Computed values

Formula & Space group & Case & Functional & Remark & Volume [Å³/atom] \\
\hline
Co4ZrTaSi4 & Cmmm & +1.6% biaxial strain in the (001) plane & PET-MAD-S 1.6 (machine-learned potential) & - & 13.2 \\
Al3In3As2Sb4 & #156 & - & r2SCAN+SOC & - & 30.0 \\
Li4Be4AsP3 & Imm2 & - & GGA-PBEsol & - & 14.0 \\
Fe2Pt5Pd & #139 & - & r2SCAN meta-GGA & not the ground state & 14.6 \\